Computed values

According to HSE06-D3//r²SCAN+rVV10, tricarbonyl(2,3-dimethylbutadiene)ruthenium adsorbed on hydroxylated monoclinic HfO2(-111), with 2.3 terminal OH and 2.3 bridging OH per nm² (0.76 intact molecules per nm²) (remark: not checked against measurements) has an E_slab+ads − E_slab − E_ads,free of -1.12 eV.
According to PBEsol on r²SCAN+rVV10 geometries, a Pca2_1 HfO2 (001) slab in vacuum (6 cation layers) (polar axis: c, cell: 1x2 (52 Å²), adsorbates per cell: 2 each of OH⁻ (positive face) and H⁺ (negative face), dopants per cell: 2 Sc on Hf sites (middle layers), O vacancies per cell: 1) (remark: not checked against measurements; sensitive to the arrangement of H; its sign can depend on which middle layer the dopants took) has a change in vacuum-level discontinuity on dopant incorporation (surface with positive polarization charge minus surface with negative polarization charge) of -1.37 eV.
According to PBEsol ΔSCF on r²SCAN geometries, oxygen-site phosphorus (P_{O}) in InGaZnO4 [P2/m] (Ga and Zn ordered in rows, charge +1, on the O site with 2 Ga at 1.90 Å and 2 Zn at 1.99 to 2.34 Å, atom: Ga with 4 O at 1.87 to 2.31 Å and 1 P at 2.28 Å, 2.3 Å from the defect) (remark: such values missed their lab check, which had only other elements) has a ΔEB(Ga 2p) relative to the perfect crystal of -0.06 eV.
At the optB88-vdW//rev-vdW-DF2 level, the decomposition of surface-bound PFO to surface-bound PF and oxygen adatom on Ru(0001) (remark: not checked against measurements) shows a reaction energy E_rxn, non-interacting separate adsorbates of -0.63 eV.
According to r²SCAN+rVV10, MeCHO adsorbed on diamond(100)-(2×1), with one H on each dimer atom (0.99 intact molecules per nm²) (remark: not checked against measurements) has an E_slab+ads − E_slab − E_ads,free of -0.26 eV.
At the rev-vdW-DF2 level, Al(CH3)Br* dissociation to Al(CH3)* + Br* on the Al3Sc(111) surface exposing both Al and Sc (remark: this method puts whole depositions too far uphill) shows a reaction energy E_rxn, non-interacting separate adsorbates of -0.05 eV.
According to transition-state theory on r²SCAN+rVV10, HfCl4 adsorbed on a full inhibitor layer of 1,3-diisopropylimidazol-2-ylidene (bound by IiPr → C9H15N2* + ½ H2; 1.3 per nm²), less one molecule per cell, on bare W(110) (1.48 nm² cell) (remark: not checked against measurements; with estimated vibrations) has an Arrhenius activation energy of molecular desorption at 250 °C of 3.21 eV, a log10 of the prefactor of molecular desorption in s⁻¹ at 250 °C of 18.3, a log10 of the molecular desorption rate constant in s⁻¹ at 150 °C of -20.0, a log10 of the molecular desorption rate constant in s⁻¹ at 250 °C of -12.6 and a log10 of the molecular desorption rate constant in s⁻¹ at 350 °C of -7.7.
At the RPBE ΔSCF on r²SCAN+rVV10 geometries level, a surface Ir atom (bonded to 9 Ir, and to N of the adsorbate; 1.1 Å below the adsorbate-free surface's top heavy atom) beside intact adsorbed NF3 on Ir(111), with a quarter layer of O in fcc hollows (2×2) (coverage 0.98 per nm²) (remark: its lab check passed, but had no case like this; at best metastable, as a reacted form is lower) shows a binding energy of the Ir 4f7/2 photoemission line (zero at the Fermi level, calibrated using one measured line) of 60.55 eV and a ΔBE(Ir 4f7/2) vs. the substrate peak of -0.26 eV.
At the r²SCAN+rVV10 level, a free-standing (10-10) film of 12 cation layers cut from α (corundum, R-3c) Al2O3 (indexed on a 4.8 × 4.8 × 13.0 Å cell, in-plane lattice relaxed, with areas as cut, bare) (remark: not checked against measurements) shows an average bond length d_avg of surface O coordinated to 2 metal atoms of 1.76 Å, an average q_Bader of surface O bound to 2 cations of -1.63 e, an average bond length d_avg of surface O coordinated to 3 metal atoms of 1.87 Å and an average q_Bader of surface O bound to 3 cations of -1.66 e.
At the HSE06 on r²SCAN geometries level, one extra La atom in amorphous SiC:H containing 42% H (charge state +1, averaged over cells) (remark: not checked against measurements; the glass is a bond-switching model; a lower path may be missing) shows a ΔE‡ for 10 Å migration from the lowest-energy site of 2.89 eV.
According to r²SCAN-D4//rev-vdW-DF2, solid Al(thf)Cl3 (molecular crystal, space group P21, hypothetical packing copied from the Ga analogue) (remark: the same calculation in rev-vdW-DF2 missed its lab check on differences between like compounds) has a magnitude of the static lattice energy (vibrations neglected) of 96.3 kJ/mol, a latent heat of sublimation at 298 K of 91.7 kJ/mol and a dispersion component (D4) of the static energy of sublimation of 41.1 kJ/mol.
According to rev-vdW-DF2//r²SCAN+rVV10, the reaction O-H* + Ru(cymene)(chd) → O-Ru(chd)(cymene·H)* (Ru(cymene)(chd) = (1,3-cyclohexadiene)(p-cymene)ruthenium) at a full inhibitor layer of acetic acid (bound by AcOH + OH* → C2H3O2* + H2O; 3.4 per nm²), less one molecule per cell, on a-SiO2 slab with 4.1 surface OH per nm² (simulation cell cross-section 1.45 nm²) (remark: not checked against measurements; one patch of a glass that a learned potential made; the slab has a lower form) has a ΔE, separated reactants → adsorbed products of 0.19 eV.
At the LAK on r²SCAN geometries level, a metal with a share of the trapped electrons at an O vacancy (charge 0) in amorphous In-Ga-Zn oxide (In:Ga:Zn = 1:3:2) (remark: such values missed their lab check; a learned potential made the glass) shows a mean absolute ⁶⁷Zn NQCC (C_Q) across 4 sites where that atom is Zn of 24.2 MHz, a smallest absolute ⁶⁷Zn NQCC (C_Q) of 4 sites with Zn in that position of 13.3 MHz, a largest absolute ⁶⁷Zn NQCC (C_Q) of 4 sites with Zn in that position of 37.2 MHz, a ⁶⁷Zn NQCC (C_Q) magnitude scatter (1σ, N = 4 Zn sites) of 10.1 MHz, a mean absolute ⁷¹Ga quadrupolar coupling constant C_Q over 23 sites where that atom is Ga of 19.5 MHz and a minimum absolute ⁷¹Ga quadrupolar coupling constant C_Q among 23 sites where that atom is Ga of 5.7 MHz.
According to ωB97M-V//ωB97X-D3(BJ), the gas-phase dissociation GaMe2(iPr)⁺ → GaMe(iPr)⁺ + CH3 (remark: not checked against measurements) has a 0 K dissociation energy of 1.25 eV.
According to PBEsol + defect scattering theory, a chlorine interstitial defect (Cl_{i}) in Ru2Si [Pnma] (remark: not checked against measurements; a host atom left its site as it relaxed) has an isotropic average of the dilute-limit defect resistivity per at.% of 51.9 μΩ cm per at.%.
According to HSE06 (partly with r²SCAN force constants) + T-matrix and Boltzmann transport, silicon-site molybdenum (Mo_{Si}) in β-SiC (charge state +2, free-carrier scattering neglected, defect concentration 1 × 10²⁰ cm⁻³) (remark: the same calculation in r2SCAN missed its lab check on dopants that give free carriers; the defect's scattering is probably a little low; may not be converged in the phonon mesh; from a small supercell, whose images affect the defect strongly) has a phonon thermal conductivity at 300 K with mean free paths limited to 20 nm by boundary scattering of 29.1 W/(m K), a phonon thermal conductivity at 300 K with mean free paths limited to 100 nm by boundary scattering of 60.0 W/(m K) and a phonon thermal conductivity at 300 K with mean free paths limited to 1000 nm by boundary scattering of 96.1 W/(m K).
At the HSE06 level, interstitial H near the interface of SiO2 on Si0.75Ge0.25(001) strained to Si (z = 5.6 Å into a-SiO2 (z = 0 at interface 1), nearest bonded atoms 1 O at q = +1 and 1 Si at q = -1) (remark: one site in one model; one charge is only metastable; this method missed its lab check) shows a (+1/0) charge transition level above the VBM of Si0.75Ge0.25 of 1.36 eV, a thermodynamic transition level (+1/0), energy below the conduction band edge of Si0.75Ge0.25 of -0.44 eV, an Et − Ev (+1/0), a-SiO2 of 5.43 eV and a trap level (+1/0) below EC of a-SiO2 of 2.04 eV.
According to HSE06 on r²SCAN geometries, an O atom (neighbours Ga at 1.85 Å (which has 4 O), Ga at 1.89 Å (3 O), Ga at 2.02 Å (5 O); 3.1 Å from the defect) at an O vacancy (charge +1; the missing O was bonded to 3 Ga; nearest metals Ga at 1.9 Å, Ga at 2.0 Å, Ga at 2.2 Å, Ga at 3.1 Å and Ga at 3.3 Å) in amorphous form of Ga2O3 (remark: not checked against measurements; a learned potential made the glass; this form is never the stable one in HSE06) has a Fermi contact coupling A_iso of ¹⁷O of -58.8 MHz, a principal ¹⁷O hyperfine coupling constant of smallest magnitude of -49.5 MHz, a ¹⁷O hyperfine principal value (intermediate in magnitude) of -49.7 MHz and a largest-magnitude principal value of the ¹⁷O hyperfine tensor of -77.2 MHz.
According to PBEsol, rocksalt MgO with 6 Mg replaced by Be in a supercell of 16 formula units (stress-free P1 cell, most stable ordering found, pseudocubic frame with a ≤ b ≤ c, single-domain state at 0 K, strain held fixed) (remark: the same calculation in r2SCAN+rVV10 missed its lab check; the rock-salt cell is probably only metastable; the rock-salt cell is far from its ideal form; r2SCAN+rVV10 misses the rise in permittivity seen in real (Be,Mg)O films) has a lowest principal static k-value of 6.74, an intermediate principal static dielectric constant of 8.23 and a highest principal value of the static permittivity tensor of 19.3.
According to HSE06, Tc on Zr's site in monoclinic ZrO2 [P21/c] (in its lowest form at each charge) (remark: the supercell may bias an open shell's anisotropy; not checked against measurements) has a ΔEf (q = 0) at a hydrostatic volume change ΔV/V0 = -1.5% of -32 meV, a ΔEf (q = 0) at a hydrostatic volume change ΔV/V0 = +1.5% of 38 meV, a change in defect formation energy at -2% biaxial strain in the (001) plane for charge state 0 of -186 meV, a change in defect formation energy at +2% biaxial strain in the (001) plane for charge state 0 of 161 meV, a strain-induced shift in formation energy for charge state q = 0, uniaxial stress along [100], ε = -1% of -4 meV and a strain-induced shift in formation energy for charge state q = 0, uniaxial stress along [100], ε = +1% of 7 meV.
At the r²SCAN + spin-orbit coupling + Boltzmann transport with a constant mean free path level, YB6 [Pm-3m] (crystal structure from r2SCAN) (remark: the same calculation in r2SCAN missed its lab check) shows a 295 K ordinary Hall coeff. (low field, − for electrons, + for holes) of -2.29 ×10⁻¹⁰ m³/C.
According to ωB97M-V//ωB97X-D3(BJ), gaseous RuF3Cl (name: chlorotrifluororuthenium) (remark: a ground state's spin is unsure) has an energy of the optimised anion relative to the vertically formed anion of -0.45 eV.
According to HSE06, a chromium interstitial defect (Cr_{i}) in Si (charge-state-specific ground-state geometry) has a ΔE_form at ε_vol = -1.5% (hydrostatic), q = +1, EF at VBM of 83 meV, a ΔE_form at ε_vol = +1.5% (hydrostatic), q = +1, EF at VBM of -80 meV, a ΔE_form (-2% biaxial strain, (001) plane, q = +1, EF at VBM) of 233 meV, a ΔE_form (+2% biaxial strain, (001) plane, q = +1, EF at VBM) of 33 meV, a formation energy change ΔE_form at the VBM for defect charge +1 (uniaxial stress ∥ [110], -1% strain) of 105 meV and a formation energy change ΔE_form at the VBM for defect charge +1 (uniaxial stress ∥ [110], +1% strain) of 7 meV.
At the scalar-relativistic r²SCAN level, a free pair of neutral boron and cadmium atoms (unrestricted formalism, lowest electronic state obtained) shows a ⟨S²⟩ value at R = 0.9 Å of 3.75, a ⟨S²⟩ value at R = 1 Å of 3.75, a ⟨S²⟩ value at R = 1.1 Å of 3.76, a ⟨S²⟩ value at R = 1.2 Å of 3.76, a ⟨S²⟩ value at R = 1.3 Å of 3.77 and a ⟨S²⟩ value at R = 1.4 Å of 3.77.